Simulation summary

Q: What does ωB97M-V//ωB97X-D3(BJ) give for the gas-phase dissociation BH2F⁺ → BH2 + F⁺ (remark: not checked against measurements)?
A: The dissociation energy at 0 K is 12.91 eV.

Q: What does r²SCAN+rVV10 give for a free-standing (010) slab of polar orthorhombic (Pca21) HfO2 with 4 cation layers (polar axis c, in-plane lattice relaxed, with areas as cut, bare) (remark: the same calculation in HSE06 missed its lab check; the k-mesh can miss a band edge)?
A: The ionisation energy (from the bulk band edge, mean of both faces) is 7.99 eV.

Q: What does transition-state theory on RPBE//r²SCAN+rVV10 give for the reaction H* + H* → H2(g) (recombinative desorption) at the two atoms of one dimer (Ge-H and Ge-H) on H-covered Ge(001)-2×1, strained by −1.5% in its plane (2.48 nm² cell) (remark: r2SCAN+rVV10 missed its lab check on barriers)?
A: The log10 of the rate constant of crossing the barrier in s⁻¹ (300 °C) is -2.6, the log10 of the rate constant of crossing the barrier in s⁻¹ (400 °C) is -0.2 and the log10 of the rate constant of crossing the barrier in s⁻¹ (500 °C) is 1.7.

Q: What does r²SCAN with HSE06 band edges + a polaron self-interaction correction give for a Hf-on-Ta substitution in ferroelectric LiTaO3 (remark: spin-orbit coupling matters here, and is left out; less sure for a partly filled d or f shell; the host's gap is unsure; this method missed its lab check)?
A: The transition level above valence band (0/-1) is 1.08 eV and the transition level below conduction band (0/-1) is 4.35 eV.

Task: estimate the RPBE result for a lone Sb ad-atom on Cu(111) (unreacted with the surface) (remark: the same calculation in r2SCAN+rVV10 missed its lab check).
Answer: binding energy against the free atom (positive if bound) 2.60 eV

Task: estimate the RPBE//rev-vdW-DF2 result for loss of one Cl atom from adsorbed Al(CH3)2ClF to the surface, forming Al(CH3)2F* and Cl*, on Al-terminated Al3Ta(110) (remark: this method puts whole depositions too far uphill).
Answer: reaction energy (each species adsorbed separately) 0.24 eV

Q: What does TASK on r²SCAN geometries give for InGaZnO4 (R3m) with La on 25% of the Zn sites (3.1×10²¹ cm⁻³) (crystal with Ga and Zn in separate layers, periodic array of neutral dopants, at the undoped r2SCAN lattice, no spin-orbit coupling) (remark: not checked against measurements)?
A: The shift of the conduction band edge on doping (aligned at the host's cores) is -0.056 eV, the spectral weight kept by the conduction band edge is 88 % and the share of the conduction band edge on La is 2.7 %.

Task: estimate the r²SCAN+rVV10 result for HfO2 in the polar orthorhombic Pca2_1 structure with Mo replacing 6.25% of the cations and 3.12% of the cation sites left empty for charge compensation (stress-free, one quasi-random Hf29Mo2O64 cell, uniform polarization reversal with the polar and spacer layers swapping roles) (remark: another path to the same state is lower).
Answer: volume per cation site (at the transition state) 35.03 Å³ and calculated band gap (at the transition state) 2.3 eV

Task: estimate the r2SCAN result for a Na interstitial defect in orthorhombic Si2CN4 in Aea2.
Answer: distance from the Na atom to its nearest neighbour, N (charge +1) 2.42 Å

Task: estimate the rev-vdW-DF2//r²SCAN+rVV10 result for the reaction HfCl4 → HfCl3* + Cl* at a full inhibitor layer of butylamine (bound by BuNH2 → C4H10N* + ½ H2; 6.1 per nm²), less one molecule per cell, on clean tungsten (110) surface (1.48 nm² cell) (remark: not checked against measurements; from a constrained structure, not a true saddle; the inhibitors move aside, over an unknown barrier; the top may be a constrained point on the way into the layer).
Answer: transition-state energy (relative to the separated reactants) 1.83 eV and shift of the transition-state energy by the inhibitor (inhibited less uninhibited surface, each at its best site) 4.45 eV

Q: What does r2SCAN give for the Σ29 (520)[001] symmetric tilt grain boundary in bcc Ta (remark: not checked against measurements)?
A: The work of separation to the crystal's plain, relaxed faces is 3.85 J/m² and the work of cleaving the perfect crystal on the boundary's planes is 5.50 J/m².

Task: estimate the HSE06 on r²SCAN geometries result for an O atom (bonded to 1 In, 1 Ga and 2 Zn; 3.75 Å from the defect) at interstitial H (charge +1; as a hydroxyl; nearest metals Zn at 2.4 Å, Zn at 2.5 Å, Zn at 2.7 Å, Ga at 3.1 Å and Ga at 3.1 Å) in amorphous mixed oxide of indium, gallium and zinc in the atomic proportions 1:2:1 (remark: such values missed their lab check; a learned potential made the glass).
Answer: quadrupole coupling C_Q of ¹⁷O -2.01 MHz

Task: estimate the optB88-vdW//rev-vdW-DF2 result for the reaction Ti(N(CH3)2)(Cp)* → Ti(Cp)* + N(CH3)2* on Si-terminated C54-TiSi2(111) (remark: the same calculation in rev-vdW-DF2 missed its lab check).
Answer: activation barrier from the adsorbed reactant 0.49 eV

Q: What does r²SCAN+rVV10 give for a surface Ir atom (bonded to 9 Ir, and to W of the adsorbate; level with the adsorbate-free surface's top heavy atom; one of 2 alike) beside reacted W(CO)6 (split into C4O4W (on Ir) and 2 × CO (on Ir)) on adsorbate-free Ir(111) (coverage 0.98 per nm²) (remark: other products may be lower)?
A: The shortest bond length Ir-Ir is 2.69 Å, the longest bond length Ir-Ir is 2.81 Å and the bond length Ir-W (to the adsorbate) is 2.66 Å.

Task: estimate the ωB97M-V/SMD//B3LYP-D4 result for the reaction of aqueous OH⁻ with Si(OSiH3)2(SiH3)-H (a cluster model of the native oxide on silicon) that breaks the Si-H bond (3 further explicit waters, etchant at 1 mol/L, associative path) (remark: this method missed its lab check).
Answer: Gibbs energy barrier at 25 °C (largest rise from the reactants or any minimum reached first) 37.0 kJ/mol, log10 of the Eyring rate per bond in s⁻¹ (25 °C, 1 mol/L of etchant) 6.3 and log10 of the second-order Eyring rate constant per bond in L mol⁻¹ s⁻¹ (25 °C, dilute limit) 6.3

Task: estimate the PBE0-D3(BJ)//ωB97X-D3(BJ) result for electron ionization of gaseous MgBr with loss of a neutral bromine atom to leave Mg⁺ + 2e⁻ (remark: not checked against measurements).
Answer: thermochemical threshold energy at 0 K 10.30 eV